DFT results

According to r²SCAN+rVV10, strontium yttrium silicide (SrY$_3$Si$_4$) [P$\bar{1}$, #2] has a computed E$_g$ of 0.0 eV.
At the DFT-HSE06 level, Ti2Se3S3 [Pm] shows a computed E$_g$ of 0.9 eV.